Calculated properties

r²SCAN predicts that Pt_{Si}–S_{Si} in diamond cubic elemental silicon (charge -2, C1 symmetry, atom: the defect's S, with 2 Si as neighbours) has a Si–S–Si valence angle of 125 °.